Computed values

Within rev-vdW-DF2, the reaction IrF* → Ir* + F* on Si-terminated IrSi(011) (axes b < a < c) precovered with 5.1 F per nm² (1.57 nm² cell) (remark: this method missed its lab check on clean surfaces' barriers; the surface itself rearranges; the layer rearranges into a higher form than its reference, and a lower one may exist; an adsorbed state may be short-lived) is found to have a reverse activation barrier from the separately adsorbed products of 0.34 eV.
tetragonal (P42/nmc) HfO2 with N on 1.56% of the anion sites and H on 1.56% of the anion sites (stress-free, Hf32O62NH cell) was studied in r2SCAN+rVV10 (remark: this method missed its lab check; functionals disagree widely), where its mean static permittivity (at fixed strain) equals 78.1, its lowest principal static permittivity (at fixed strain) equals 17.4, its middle principal static permittivity (at fixed strain) equals 105.3 and its highest principal static permittivity (at fixed strain) equals 111.6.
A gain peak (mostly the twist of NH2 bonded to two Si) in the infrared difference spectrum (after less before, reacting groups only, field normal to the surface, 20 cm-1 line width) of the step N-H* + MoCl5 → N-MoCl4* + HCl on β-Si3N4(0001) surface terminated with 6.0 NH2 and 6.0 NH per nm² (cell covering 1.5 square nanometres) was studied in r2SCAN+rVV10 (remark: not checked against measurements; other bonds also changed, which the equation doesn't show; the product may have lower forms), where its infrared intensity gained (per cell, as that of one line of the same height) equals 65 km/mol.
Within DFT-r2SCAN, W substituting for Cu at the coincidence interface of Al-terminated θ-CuAl2(001) with N-terminated WC-type TaN(0001) (substituting on the most open Cu site, one solute atom per 1.08 nm², matched at 3:15 surface cells, rotated by 15°, TaN strained by 0.1% and -3.7%) (remark: not checked against measurements; an idealized interface, with no sites tried inside the TaN) is found to have a segregation energy from a substitutional site in bulk CuAl2 (negative if bound) of -1.02 eV.
A Cl atom (in Cl3Si; bonded to Si; one of 3 alike) of the adsorbed product of the step O-H* + SiCl4 → O-SiCl3* + HCl on hydroxylated wurtzite ZnO(10-10), with 3.0 terminal OH, 3.0 bridging OH and 3.0 H2O per nm² (coverage 0.75 per nm²) was studied in r2SCAN+rVV10 (remark: the product may have lower forms), where its bond length Cl-Si equals 2.05 Å and its height above the adsorbate-free surface's top heavy atom equals 1.4 Å.
H diffusion in the Cu bulk was studied in RPBE (remark: the same calculation in r2SCAN missed its lab check), where its activation energy including any defect formation equals 0.31 eV.
Within r2SCAN with HSE06 band edges, a K dopant on a Si site in silicon carbodiimide nitride (Si2CN4) (Aea2, No. 41) (chemical potentials referenced to the elemental phases) (remark: not converged with the cell's size; an unsure finite-size correction; not checked against measurements) is found to have a formation energy with Fermi level in mid gap of 6.16 eV and a most stable charge with Fermi level in mid gap of -3 e.
Within DFT-r2SCAN, interstitial S in W (Pm-3n) (most stable site, S next to 5 W) (remark: rough, from a coarse k-mesh) is found to have a relaxation volume of 16.2 Å³.
A Be dopant on a Ga site in IGZO (ZnInGaO4) (R3m, No. 160) (ordered approximant, 1e20 defects/cc, each with charge +1, excl. free-carrier scattering, directional avg.) was studied in HSE06 (partly with r2SCAN force constants) + T-matrix and Boltzmann transport (remark: the same calculation in r2SCAN missed its lab check on dopants that give free carriers; the defect's scattering is probably a little low; the real, disordered material conducts heat much less well), where its lattice thermal conductivity at 300 K (free paths limited by boundaries to 20 nm) equals 4.75 W/(m K), its lattice thermal conductivity at 300 K (free paths limited by boundaries to 100 nm) equals 7.68 W/(m K) and its lattice thermal conductivity at 300 K (free paths limited by boundaries to 1000 nm) equals 12.5 W/(m K).
an In dangling bond (backed by two As and one O) near the interface of HfO2 on In-terminated InAs(001) (0.2 Å into the InAs from interface 1, the upper cation-terminated (001) face of InAs against HfO2) was studied in TASK (remark: one site in one model; the same calculation in HSE06 failed its lab check on Si and SiC), where its effective correlation energy U (charge 0) equals 0.20 eV.
Within DFT-HSE06, Ta at an interstitial site in rhombohedral dibismuth triselenide (R-3m, No. 166) (remark: a lower state may be missing; an unsure finite-size correction; this method missed its lab check on levels) is found to have a zero phonon line (hole capture at charge +4) of 0.48 eV and a relaxation energy (hole capture at charge +4) of 0.23 eV.
Within DFT-r2SCAN, an O atom (bonded to 2 In and 2 Zn; 2.52 Å from the defect) at an O vacancy with one H 3.4 Å away (charge -1; as H on metal; the missing O was bonded to 3 In and 1 Zn; the metals nearest to the vacant site are In at 1.7 Å, In at 2.0 Å, In at 2.4 Å, In at 2.5 Å and Zn at 3.7 Å) in indium zinc oxide (amorphous, 5 In per 1 Zn) (remark: such values missed their lab check; a learned potential made the glass; the structure isn't a minimum in HSE06; it may ionize in a larger cell; metals trap two of the electrons, and in HSE06 such forms are almost never as stable as charge +1) is found to have a quadrupole coupling C_Q of ¹⁷O of -4.04 MHz and a field-gradient asymmetry η of 0.63.
Within DFT-r2SCAN, polar orthorhombic (Pca21) ZrO2 with Sc on 12.5% of the cation sites and W on 6.25% of the cation sites (stress-free, one quasi-random Zr26Sc4W2O64 cell) is found to have a mean static permittivity (at fixed strain) of 27.2, a static permittivity along the long axis a (at fixed strain) of 21.9, a static permittivity along b (at fixed strain) of 29.9 and a static permittivity along the polar axis c (at fixed strain) of 29.9.
bare Au(100) following fluorine adsorption, 11.9 × 10¹⁴ cm⁻² F added (simulation cell with a 1.34 nm² cross-section parallel to the surface) was studied in RPBE//r2SCAN+rVV10 (remark: a rebuilt layer, which a real surface needn't reach; r2SCAN+rVV10 missed its lab check on level shifts), where its work function equals 6.47 eV and its change in work function from the unmodified surface equals 1.62 eV.
Within HSE06-D3(BJ)//r2SCAN+rVV10 with a ωB97M-V cluster correction, the etch step (*O)SiF3 + Cl(g) → *O• + SiClF3(g) (Cl• breaking the last Si-O back bond, from the Si side; once the site has reacted with 2 HF) on amorphous SiO2 film surface carrying 4.1 fluorine atoms per nm² (initial bond lengths at one Si site: Si–F 1.56, 1.57, 1.57 Å, Si–O 1.60 Å, cell area 1.45 nm²) (remark: not checked against measurements; one patch of a glass that a learned potential made; one site of one small amorphous model; the surface is metastable, as it has a lower form) is found to have a desorption energy of the gaseous product of 0.55 eV.
Within DFT-HSE06, a Pd dopant on an Al site in w-aluminium nitride (charge 0, spin 3/2, about C3v symmetry, nucleus: N with 4 Al at 1.88 to 1.90 Å, 4.8 Å from the atom with the most spin, mean of 6 alike) is found to have a net p spin on the atom (in its PAW sphere) of 0.011 electrons.
the reaction [Sn(C2H6O7P2)(OH)(H2O)]⁻(aq) ⇌ [Sn(C2H4O7P2)(H2O)2]²⁻(aq) + H⁺(aq) (ligand, in any protonation state: 1-hydroxyethane-1,1-diphosphonate) was studied in DLPNO-CCSD(T)/CBS//B3LYP-D4 plus ωB97M-V/SMD solvation with no outer waters and a literature proton hydration energy (remark: the same calculation in ωB97M-V/SMD missed its lab check; the method's mean absolute error on like measurements is 4.4 log units), where its pKa at 25 °C equals 9.3.
Within r2SCAN with a full core hole, an O atom (neighbours Ga at 1.88 Å (which has 4 O), In at 2.05 Å (5 O), In at 2.36 Å (7 O), In at 2.44 Å (6 O); 2.31 Å from the defect) at an O vacancy (charge +2; the missing O was bonded to 3 In and 1 Ga; nearest metals In at 2.4 Å, In at 2.4 Å, In at 2.5 Å, Ga at 2.6 Å and Ga at 2.6 Å) in non-crystalline In–Ga–Zn oxide with [In]:[Ga]:[Zn] = 2:3:1 (broadening = 1 eV, energy calibrated to expt. ZnO peak) (remark: such values missed their lab check; a learned potential made the glass; includes a lasting rearrangement of the glass) is found to have an onset of the O K-edge absorption (where the cross-section reaches 0.25 Mb) of 531.85 eV, a centroid of the O K-edge absorption (over 528 to 548 eV) of 538.39 eV, a peak energy of the O K-edge absorption (1st of 4 peaks) of 533.6 eV, a peak energy of the O K-edge absorption (2nd of 4 peaks) of 536.5 eV, a peak energy of the O K-edge absorption (3rd of 4 peaks) of 538.9 eV and a peak energy of the O K-edge absorption (4th of 4 peaks) of 543.7 eV.
Within one-shot HSE06 on r2SCAN+rVV10 orbitals and geometries, a free-standing (101) slab of tetragonal (P42/nmc) Hf0.5Zr0.5O2 with 6 cation layers (indexed on a 3.6 × 3.6 × 5.2 Å cell, Hf and Zr in alternate planes, with 2 H2O taken up on each face, doped with 1 Ti for Hf per 45 Å² cell, dopants in the outermost cation layer at the face with the higher vacuum level before doping) (remark: the same calculation in r2SCAN+rVV10 missed its lab check; the doped film is only metastable with the dopants in the middle) is found to have a segregation energy from the film's middle (negative if favorable) of -0.254 eV per Ti.
Within r2SCAN on HSE06 geometries, interstitial Ag in alpha-Al2O3 (R-3c) (charge 0, spin 1/2, about C3 symmetry, nucleus: O with 4 Al at 1.86 to 1.99 Å, 3.39 Å from the atom with the most spin, mean of 3 alike) (remark: this charge is never the stable one; in a test radical the isotropic part was over 25% off the all-electron value) is found to have an isotropic ¹⁷O hyperfine coupling a of -8.03 MHz and an axial ¹⁷O hyperfine coupling b (A∥ = a + 2b) of -0.64 MHz.
An Ir dopant on an Al site in ScAl7N8 (Cm, No. 8) (ordered-alloy cell, site 2a, N coordination number 4, mean interatomic distance to these N atoms 1.91 Å) was studied in DFT-r2SCAN, where its Bader charge of the Ir atom (defect charge +3) equals 1.49 e, its Bader charge of the Ir atom (defect charge +2) equals 1.34 e, its Bader charge of the Ir atom (defect charge +1) equals 1.09 e, its Bader charge of the Ir atom (defect charge -2) equals -0.01 e, its Bader charge of the Ir atom (defect charge -3) equals -0.53 e and its Bader charge of the Ir atom (defect charge -4) equals -1.12 e.
A Ga atom (bonded to 4 O at 1.80 to 1.92 Å) in non-crystalline Ga2O3 (non-defective cell, melt-quench realization 5) was studied in DFT-r2SCAN (remark: such values missed their lab check; a learned potential made the glass), where its quadrupole coupling C_Q of ⁷¹Ga equals 27.6 MHz and its field-gradient asymmetry η equals 0.23.
A hydroxyl's H at interstitial H (charge +1) in non-crystalline In–Ga–Zn oxide with [In]:[Ga]:[Zn] = 3:1:1 was studied in LAK on r2SCAN geometries (remark: such values missed their lab check, which had only other elements; a learned potential made the glass; some sites aren't minima in HSE06; some sites include a lasting rearrangement of the glass), where its size of the quadrupole coupling C_Q of ²H (mean over 32 sites) equals 0.242 MHz, its size of the quadrupole coupling C_Q of ²H (lowest of 32 sites) equals 0.135 MHz, its size of the quadrupole coupling C_Q of ²H (highest of 32 sites) equals 0.303 MHz, its scatter (1σ) of the size of the quadrupole coupling C_Q of ²H (over 32 sites) equals 0.041 MHz, its size of the quadrupole coupling C_Q of ²H (mean over the 5 sites where its O is bonded to 2 In and 1 Zn) equals 0.261 MHz and its size of the quadrupole coupling C_Q of ²H (mean over the 13 sites where its O is bonded to 3 In) equals 0.238 MHz.
a regular Si atom (as a self-trapping site) near the interface of amorphous HfO2 on amorphous SiO2 (distance to interface 1 = 2.2 Å, in a-SiO2, O coordination number 4) was studied in DFT-HSE06 (remark: one site in one model; this method missed its lab check), where its transition level above valence band of amorphous HfO2 (0/-2) equals 5.54 eV, its transition level below conduction band of amorphous HfO2 (0/-2) equals 0.02 eV, its transition level above valence band of amorphous SiO2 (0/-2) equals 6.35 eV and its transition level below conduction band of amorphous SiO2 (0/-2) equals 1.13 eV.
Within rev-vdW-DF2, an ordered monolayer of the carboxylic acid C9H18O2 (R-COOH → RCOO* + ½ H2, R = octyl) on bare Al(111) (remark: this kind of calculation missed its lab check) is found to have a packing density with the lowest energy per molecule (out of 3.63, 4.15 and 4.84) of 3.63 molecules/nm².
Within ωB97M-V//ωB97X-D3(BJ), the gas-phase reaction Hf(CH3)2Cp2 + SiH(NH2)3 → HfH(CH3)2Cp + Si(NH2)3(cyclo[CHCHCHCHCH]) (second reactant: a molecular model of a hydride on nitride; surface modeled: silicon nitride) (remark: not checked against measurements; the saddle lies below the separated products; another of the model's groups binds in the highest saddle, which may lie too low) is found to have an activation enthalpy at 298 K (from separated reactants, singlet path) of 140.9 kJ/mol.
the reaction CH3CH2I* → CH2CH2I* + H* on Ir(111) precovered with 1.9 (EtCp) per nm² (1.61 nm² cell) was studied in rev-vdW-DF2 (remark: further bonds break past the saddle), where its C-H distance in the transition state (breaking bond) equals 1.20 Å, its magnitude of the transition state's imaginary frequency (rigid slab) equals 108 cm-1, its net Bader charge on the adsorbate in the transition state equals 0.07 e and its zero-point correction to the forward barrier equals -0.12 eV.
Within ωB97X-D3(BJ), the protolytic elimination of H2 from SiHCl3 + PH3 to form PH2SiCl3 in the gas phase is found to have a Si-P distance (new bond in the first product) of 2.21 Å, a Si-P Mayer bond order (new bond in the first product) of 1.11, a Hirshfeld charge on the Si in the first product of 0.29 e, a H-H distance (new bond in the second product) of 0.76 Å and a H-H Mayer bond order (new bond in the second product) of 1.00.
Al(N(CH3)2)2Cl(ads) on Ni2Al3(10-11) (Al termination) was studied in detailed balance with unit sticking on RPBE//rev-vdW-DF2 (remark: the same calculation in rev-vdW-DF2 missed its lab check on binding energies), where its log10 of the desorption rate constant in s⁻¹ (200 °C) equals 0.6, its log10 of the desorption rate constant in s⁻¹ (300 °C) equals 4.0 and its log10 of the desorption rate constant in s⁻¹ (400 °C) equals 6.3.
Within harmonic transition-state theory on optB88-vdW//rev-vdW-DF2, the reaction Al(CH3CH(CH2)CH3)3* → Al(CH3CH(CH2)CH3)2* + CH3CH(CH2)CH3* on Al-terminated RuAl(100) precovered with 1.2 dmbd per nm² (1.61 nm² cell, dmbd: 2,3-dimethylbutadiene) (remark: the same calculation in rev-vdW-DF2 missed its lab check on clean surfaces' barriers; may be too fast, as any rise to the separated fragments isn't counted) is found to have a log10 of the forward rate constant in s⁻¹ (200 °C) of -2.2, a log10 of the forward rate constant in s⁻¹ (300 °C) of 0.1 and a log10 of the forward rate constant in s⁻¹ (400 °C) of 1.7.
Within PBEsol on HSE06 geometries, a pair made of F at an interstitial site and a B dopant on a C site in 4H-carborundum (polytype 4H, quasicubic (k) C lattice site, defect charge -1, total spin 1/2, point group ≈ Cs) (remark: this charge is never the stable one) is found to have a net spin on all the B atoms of 0.37 electrons, a net spin on all the C atoms of 0.27 electrons, a net spin on all the F atoms of 0.10 electrons and a net spin on all the Si atoms of 0.26 electrons.
A C atom (bonded to 3 H and C) of intact adsorbed BuSH on pristine NiSi(010) in the Pnma setting with b as the smallest lattice parameter (areal coverage of 0.89 per square nanometer) was studied in r2SCAN ΔSCF on r2SCAN+rVV10 geometries (remark: its lab check passed, but had no case like this; the thin slab distorts; the surface is metastable, as it has a lower form; at best metastable, as a reacted form is lower; the hole is probably overscreened in this small cell), where its core-level C 1s binding energy (from the Fermi level, calibrated to one measured line) equals 284.75 eV.